Calculated properties

Compound	Symmetry	Functional	Field gradient Vzz (F) [×10²¹ V/m²]	Field gradient's asymmetry (F)
Cs6H5F	C2/m	r2SCAN+rVV10	0.018	0.65